First-principles data

Calculations on a struck N lattice atom in GaN [P6$_3$mc, no. 186] (192-atom wurtzite supercell at 0 K, primary knock-on atom bound to 4 Ga, impulse approx. 3° from [11$\bar{2}$0] and 38° from aiming at a bonded neighbour, launch line offset 0.2 Å from the N atom 3.2 Å ahead) with r²SCAN molecular dynamics (remark: may be off, as a trajectory didn't conserve energy well) yield a maximum PKA displacement at a recoil energy of 14.3 eV of 2.68 Å.